DFT results

ωB97M-V/SMD//B3LYP-D4 predicts that the third transition state in the aqueous cleavage of the Hf-O bond of Hf(OH)3-OY(OH)2(H2O) (a cluster model of doped or mixed HfO2) by H3PO4 (3 further explicit waters, etchant at 1 mol/L, a path on which the metal first binds the new group; at this point: Hf-O breaks) has a Hf(central)–O(leaving) Wiberg index of 0.14, an intrinsic atomic orbital partial charge on the central hafnium atom of 1.72 e and an IAO partial charge of the leaving oxygen atom of -0.68 e.